(1 1 4)-oriented Er₂RuIr surface (space group P4/mmm) | r²SCAN | work function Φ 3.35 eV
Y3NiRh2Al3 (space group P-62m), (10-10) surface, no spin | GGA-PBEsol | work function Φ 3.18 eV
(0 1 0)-oriented TaW₄ surface (space group C2/m) | r²SCAN | work function Φ 4.78 eV
PdInSn (space group Fmmm), (131) surface | r²SCAN | work function Φ 4.20 eV
(1 1 0)-oriented Sr₇In₃O₂ surface (space group Cmmm) | r²SCAN | work function Φ 2.41 eV
MnB (space group I41/amd), (110) surface | r²SCAN | work function Φ 4.82 eV
(1 1 0)-oriented Hf₃ZnN surface (space group Pm-3m) | r²SCAN | work function Φ 2.97 eV
(1 0 2)-oriented HfNi₄Be₂Si₂ surface (space group P4/mmm), treated as non-magnetic | r²SCAN | work function Φ 4.45 eV
(1 1 -2)-oriented NbW₉ surface (space group P2/m) | r²SCAN | work function Φ 4.77 eV
(1 1 0)-oriented Hf₃P surface (space group I-4) | r²SCAN | work function Φ 3.32 eV
Cr5B6 (space group Cmmm), (170) surface | r²SCAN | work function Φ 5.08 eV
TaNb6W3 (space group P21/m), (10-2) surface | r²SCAN | work function Φ 4.62 eV
(0 0 1)-oriented ZrCo₂Si₂ surface (space group I4/mmm), treated as non-magnetic | r²SCAN | work function Φ 3.45 eV
Zr3P (space group I-4), (001) surface | r²SCAN | work function Φ 3.67 eV
Rh3InSn (space group R-3m), (10-11) surface | r²SCAN | work function Φ 4.54 eV
ErIr2Pt (space group P4/mmm), (311) surface | GGA-PBEsol | work function Φ 4.15 eV